Computed values

(111)-oriented polar orthorhombic Hf$_{0.5}$Zr$_{0.5}$O$_{2}$ (space group Pca2_1) between short-circuited (0001)-oriented ruthenium electrodes (6 cation planes thick, ordered alloy, hcp Ru strained to fit the film, abrupt single-domain model, polarization counted from cubic fluorite, with Mo in place of the metal of the electrode's first plane at its top interface, polarized toward the top interface, at the interface that the polarization points away from) was studied in r2SCAN+rVV10 (remark: not checked against measurements), where its areal density of contacts from the film's Hf to the electrode's Ru equals 15.5 per nm², its shortest length of contacts from the film's Hf to the electrode's Ru equals 2.98 Å and its mean length of contacts from the film's Hf to the electrode's Ru equals 3.41 Å.